Within PET-OMAD-S (machine-learned potential), MoSiV2 (space group #131) is found to have a compression modulus of 210 GPa.
C2Cr4GeLa2Si3 (space group #107) was studied in GGA-PBEsol, where its compression modulus equals 160 GPa.
GeTiV (space group #189) was studied in SevenNet-0 (machine-learned potential), where its compression modulus equals 145 GPa.
Ga2In2S3Se (space group #156) was studied in PET-MAD-S 1.6+D3(BJ) (machine-learned potential), where its compression modulus equals 34 GPa.
Within HSE06, AlGaSSe2TeZn (space group #1) is found to have a compression modulus of 41 GPa.
Within PET-OMAD-S+D3(BJ) (machine-learned potential), CdMg3ZnS2Te3 (space group Cm) is found to have a compression modulus of 49 GPa.
Cu2O6SiSn (space group #25) was studied in rVV10 (remark: not the ground state), where its compression modulus equals 58 GPa.
Br5Cs4Tl (space group #79) was studied in MACE-MPA-0 (machine-learned potential), where its compression modulus equals 10 GPa.
Within MACE-MPA-0 (machine-learned potential), La2GeTiO6 (space group R-3) is found to have a compression modulus of 126 GPa.
SSeTe2Zn4 (space group #111) was studied in Stillinger-Weber (force field), where its compression modulus equals 82 GPa.
Within GGA-PBEsol, As4Ga3In2P (space group #160) is found to have a compression modulus of 64 GPa.
BaScSb (space group P4/nmm) was studied in PET-OMat-S (machine-learned potential), where its compression modulus equals 26 GPa.
Within GGA-PBEsol, ScAgZnSn (space group Pmmm) is found to have a compression modulus of 88 GPa.
AlW2Mo5 (space group I4/mmm) was studied in PET-OMat-S (machine-learned potential), where its compression modulus equals 232 GPa.
Within PET-OMat-S (machine-learned potential), Ta3W2Mo (space group P4/mmm) is found to have a compression modulus of 232 GPa.
Al2NiRh (space group #123) was studied in GGA-PBEsol, where its compression modulus equals 190 GPa.
Ge4NiPtY2Zn2 (space group #21) was studied in PET-OMat-S (machine-learned potential), where its compression modulus equals 101 GPa.
ordered YGa0.5Al0.5 (space group #225) was studied in HSE06, where its compression modulus equals 65 GPa.
Within rVV10, BiSbSeTe2 (space group P2/m) is found to have a compression modulus of 35 GPa.
Within GGA-PBEsol, Ni2Sn3 (space group #164) is found to have a compression modulus of 94 GPa.
Within GGA-PBEsol, SiTaV (space group #74) is found to have a compression modulus of 221 GPa.
Al2SnSe (space group I-42d) was studied in PET-OMat-S (machine-learned potential), where its compression modulus equals 45 GPa.
AlCaIr2Zr (space group #119) was studied in PET-OMat-S (machine-learned potential), where its compression modulus equals 118 GPa.
Within PET-OMAD-S (machine-learned potential), B3P2N (space group P3m1) is found to have a compression modulus of 198 GPa.